| Compound | System | Theory | Remark | Quadrupole coupling C_Q of ¹¹⁵In [MHz] |
|---|---|---|---|---|
| indium zinc oxide (amorphous, 5 In per 1 Zn) | In atom (bonded to 6 O; 3.66 Å from the defect) at interstitial H (charge +1; as a hydroxyl; nearest metals Zn at 2.4 Å, In at 2.6 Å, In at 2.7 Å, In at 3.0 Å and In at 3.1 Å) | LAK on r2SCAN geometries | such values missed their lab check, which had only other elements; a learned potential made the glass | -293 |